First-principles data

DFT (LDA) gives Ga₃AlN₂AsP in Cm an excess enthalpy over a mechanical mixture of Cmm2 Ga₃AlN₂P₂ and Cmm2 Ga₃AlN₂As₂ of 4.540 meV/atom.